First-principles data

crystal; symmetry; system; theory; result
NiTa₅W₄; P4/mmm; -; LDA (VWN); density of states within about 0.2 eV of the Fermi level 0.848 states/eV per atom
ordered MnSe₀.₅Te₀.₅; Pmmn; at the lattice parameters of Cd₂SeTe; WC; "density of states within about 0.2 eV of the Fermi level 0.377 states/eV per atom; spin polarisation near the Fermi level 14.21 %; largest spin moment on one atom 4.285 μB"